[PBEsol] Fe6GeMn3Si2 (Immm, #71): calculated density = 8.137 g/cm³, mean NN distance = 2.382 Å, lattice constant a = 3.921 Å, b lattice parameter = 5.564 Å, c-axis lattice parameter = 11.76 Å, average distance from Si to its 8 nearest neighbors = 2.388 Å
[HSE06] tavorite LiFeSO4F (P-1), V substituting for S, 1 in 4 (remark: doubtful): theoretical maximum gap around the Fermi energy = 1.838 eV
[r2SCAN] strontium rhodium germanide SrRhGe3 (I4mm, #107), neutral vacancy on the Ge sublattice (VGe) (4-fold site), 25-site supercell: electronic density of states near the Fermi level (within about 0.4 eV) = 0.409 states/eV per atom
[r2SCAN] Y-Ru-Ni compound Y3RuNi2 (P4/mmm, #123), (110)-oriented surface, 9.4 Å thick: surface energy = 1.39 J/m2
[SG4] NbS (P-3m1): electronic density of states near the Fermi level (within about 0.4 eV) = 0.602 states/eV per atom
[BEEF-vdW] MgCd6Se3Te4 (R3m), In substituting for Cd (site 5 of 6), 1 in 18 (remark: doubtful: the moment doesn't fit the electron count, so bands are partly filled on this k-mesh): total magnetization of the cell = 0.556 μ_B, maximum spin magnetic moment on a single atom = 0.118 μ_B
[optPBE-vdW] Co4Fe3Ni4Pd4Pt5 (I4mm, #107): theoretical band gap = 0.00 eV
[HSE06] Cu2CdSiO4 (Pmn21): theoretical band gap = 0.99 eV
[r2SCAN] titanium vanadium silicide Ti2VSi3 (Amm2, #38), (010)-oriented surface, 3.7 Å thick: electronic density of states near the Fermi level (within about 0.2 eV) = 0.891 states/eV per atom
[r2SCAN] Hf-Pt-Cu compound HfPt6Cu (P4/mmm, #123), Zn-on-Cu substitution (ZnCu), 1 out of 4: electronic density of states near the Fermi level (within about 0.4 eV) = 0.716 states/eV per atom
[HSE06] Ti-Nb-Pt compound Ti4Nb3Pt2, (10-10) slab, film thickness ~8 Å, plane indexed on the ordered lattice, Pd replacing the outermost Pt atoms (remark: doubtful: this k-mesh is coarse for a metal): work function φ = 3.80 eV
[r2SCAN] modified spinel Mg2O4Si: ΔE_f = -3.04 eV per atom; vs lab value: formation enthalpy -2142 kJ/mol, or -3.1715 eV/atom (β, 298 K, assessed from calorimetry and phase equilibria)
[HSE06] Pd-Al-Sn compound Pd6AlSn2 (P-62m, #189), (10-10)-oriented surface, 6.1 Å thick (remark: doubtful: it includes the strain energy of another functional's geometry): surface energy = 1.28 J/m2
[PET-OMat-S (machine-learned potential)] Co-Ag-Al compound CoAgAl2 (Fm-3m, #225): shear modulus (VRH average) = 39.71 GPa, E_VRH = 108.0 GPa, C11 = 151.4 GPa, C12 = 118.0 GPa, C44 = 70.00 GPa, Poisson's ratio (Voigt–Reuss–Hill average) = 0.360
[HSE06] HfTi3Bi2P2 (P3m1), (11-20) surface, 3.7 Å film (remark: doubtful: it includes the strain energy of another functional's geometry): surface energy = 1.01 J/m2
[r2SCAN] AsCa2Cu2P (P-6m2, #187), neutral Cu-on-Ca antisite defect (CuCa), 24-site supercell: mean radial displacement of the defect's first coordination shell (positive outward) = -0.020 Å, greatest distance moved by any host atom = 0.100 Å
[PBEsol] chromium manganese iridium silicide CrMnIrSi (F-43m, #216), Ni-on-Si substitution (NiSi), 1 out of 8 (remark: doubtful): substitution energy = 1.77 eV
[PBEsol] beta-MoGe2 (I4/mmm), Sr substituting for Mo, 1 in 9: electronic density of states near the Fermi level (within about 0.4 eV) = 0.299 states/eV per atom
[r2SCAN] hafnium zinc nitride Hf3Zn3N (Fd-3m, #227), Se-on-N substitution (SeN), 1 out of 4 (remark: doubtful): substitution energy = 3.54 eV
[SOGGA11] Ag3Rb3SbSe8 (P1, #1), middle dopant pair (remark: doubtful: it includes the strain energy of another functional's geometry): E(pair) − E(isolated defects) = -0.384 eV
[r2SCAN] Mg-La-Cu compound MgLaCu (P-62m, #189), (10-10)-oriented surface, 13.2 Å thick: electronic density of states near the Fermi level (within about 0.2 eV) = 0.986 states/eV per atom
[LDA] Y-Cu-Ga compound Y2Cu2Ga (Immm, #71) (remark: doubtful: it includes the strain energy of another functional's geometry): ΔE_f = -0.37 eV per atom
[PBEsol+DMFT] delafossite CuFeO2 (R-3m, #166): largest persistent d-electron local moment in the paramagnet = 4.741 μ_B, maximum instantaneous local moment of a d shell = 4.765 μ_B
[mBEEF] rubidium lithium cadmium fluoride Rb2LiCdF6 (Fm-3m, #225), neutral Rb self-interstitial (Rb_i), 40-site supercell (remark: doubtful: the average over energy may be far from the value at the Fermi level itself, and can even change the other way): electronic density of states near the Fermi level (within about 0.4 eV) = 0.546 states/eV per atom